DFT results

[r2SCAN+U] La2FeInO6 [P21/c]: E_form = -2.8 eV/atom
[DFT (r2SCAN)] orthorhombic Ru3Mn [#59]: E_form = 0.0 eV/atom
[DFT (r2SCAN)] tetragonal AlDy2Ge2 [#127]: E_form = -0.8 eV/atom
[DFT (r2SCAN)] orthorhombic AgIrLa3 [#62]: E_form = -0.5 eV/atom
[DFT (r2SCAN)] monoclinic AgZr2 [#12]: E_form = 0.0 eV/atom
[DFT (r2SCAN)] rhombohedral PrScB2O6 [#148]: E_form = -3.3 eV/atom
[r2SCAN+rVV10] triclinic TaKH2Cl8 [#2]: E_form = -1.4 eV/atom
[r2SCAN+rVV10] monoclinic RuAu2Br6 [#15]: E_form = -0.2 eV/atom
[DFT (r2SCAN)] monoclinic BeNa2PH [#11]: E_form = -0.4 eV/atom
[DFT (r2SCAN)] tetragonal CuRu2Y3 [#123]: E_form = -0.3 eV/atom
[DFT (r2SCAN)] tetragonal Zn2Au [#139]: E_form = -0.2 eV/atom
[r2SCAN+U] tetragonal InMnLiF6 [#102]: E_form = -3.0 eV/atom